First-principles data

1. adsorbate-free Al (111) facet, C atom (bonded to 2 H, N and C; one of 4 alike) of intact adsorbed Hf(NEtMe)4, surface concentration Γ = 0.69 nm⁻²: r2SCAN ΔSCF on r2SCAN+rVV10 geometries (remark: not checked against measurements) core-level C 1s binding-energy shift (relative to C bonded to 2 H, N and C in gaseous Hf(NEtMe)4, after adding the adsorbate-free surface's work function) -0.69 eV, initial-state part of the C 1s shift (relative to C bonded to 2 H, N and C in gaseous Hf(NEtMe)4, after adding the adsorbate-free surface's work function) 1.18 eV, final-state (screening) part of the C 1s shift (relative to C bonded to 2 H, N and C in gaseous Hf(NEtMe)4, after adding the adsorbate-free surface's work function) -1.87 eV
2. nitrided SiO2 on the (0001) and (000-1) faces of 4H-SiC, C atom (bonded to 1 H at 1.11 Å and 3 Si at 1.87 to 1.93 Å; bonded to the added H; 0.9 Å into the 4H-SiC from the interface at the Si face (0001) of 4H-SiC) at interstitial H (charge +1; 2.0 Å into the 4H-SiC from the interface at the Si face (0001) of 4H-SiC) in a stack: r2SCAN ΔSCF on HSE06 geometries (remark: atoms' shifts narrowly missed their lab check; one small model of the interface) C 1s core-level shift relative to the same atom in the defect-free structure 0.84 eV
3. diamond (carbon), Be_C–O_C center, charge -2, atom: C with 3 C at 1.50 to 1.51 Å and 1 Be at 1.65 Å, 1.6 Å from the defect: HSE06 ΔSCF on r2SCAN geometries (remark: such values missed their lab check; one k-point can split like atoms by about 0.3 eV) C 1s core-level binding energy shift from the defect-free crystal -4.07 eV
4. dried amorphous SiO2 surface with strained, exposed Si and a free OH density of 1.4 nm⁻², C atom (in C3H8N; bonded to 3 H and N; one of 2 alike) of reacted Hf(NEtMe)4 (split into C6H16HfN2 (on O and Si) and 2 × C3H8N (on Si)), surface concentration Γ = 0.69 nm⁻²: PBEsol ΔSCF on r2SCAN+rVV10 geometries (remark: not checked against measurements; one small patch, and a learned potential made the glass; the surface is metastable, as it has a lower form; other products may be lower) carbon 1s core-electron binding-energy shift relative to C bonded to 3 H and N in gaseous Hf(NEtMe)4, averaged over 4 such atoms 0.09 eV
5. m-hafnia, C_O–La_Hf center, charge -1, on the O site with 4 Hf at 2.14 to 2.25 Å, atom: C with 1 O at 1.58 Å, 3 Hf at 2.09 to 2.34 Å and 1 La at 2.45 Å, part of the defect: HSE06 ΔSCF on r2SCAN geometries (remark: such values missed their lab check) C 1s BE shift referenced to the C_i defect with charge +4 -9.76 eV
6. β-Si3N4(0001) with 6.0 NH2 and 6.0 NH per nm², C atom (in a molecule with no bond to the surface; bonded to O and 3 C; C-O 1.42 Å, C-C 1.53 Å) of intact adsorbed Hf(OtBu)4, coverage 0.67 per nm²: PBEsol ΔSCF on r2SCAN+rVV10 geometries (remark: not checked against measurements) core-level C 1s binding-energy shift (relative to C bonded to O and 3 C in gaseous Hf(OtBu)4) -0.12 eV
7. bare C54-TiSi2(001), C atom (in C9H24N3Ti; bonded to 3 H and N; C-N 1.44 Å) of reacted Ti(NEtMe)4 (split into C9H24N3Ti (on Si and Ti) and C3H8N (on Ti)), coverage 0.64 per nm²: RPBE ΔSCF on r2SCAN+rVV10 geometries (remark: not checked against measurements; the thin slab distorts; the surface is metastable, as it has a lower form; other products may be lower) core-level C 1s binding-energy shift (relative to C bonded to 3 H and N in gaseous Ti(NEtMe)4, a mean over 4 such atoms, after adding the adsorbate-free surface's work function) -1.26 eV
8. (2×1)-reconstructed Si(100) surface with one Si–NH2 and one Si–H per dimer, all Si–NH2 on the same side of the row, C atom (in C5H8O2; bonded to 3 H and C; one of 2 alike) of reacted acetylacetone (enol) (inserted into a surface Si-Si bond), surface concentration Γ = 0.85 nm⁻²: r2SCAN ΔSCF on r2SCAN+rVV10 geometries (remark: not checked against measurements; other products may be lower) ΔBE(C 1s) relative to the C bonded to 3 H and C in gaseous acacH, average of 2 such atoms -1.63 eV, initial-state part of the C 1s shift (relative to C bonded to 3 H and C in gaseous Hacac, a mean over 2 such atoms) -0.36 eV, final-state (screening) part of the C 1s shift (relative to C bonded to 3 H and C in gaseous Hacac, a mean over 2 such atoms) -1.27 eV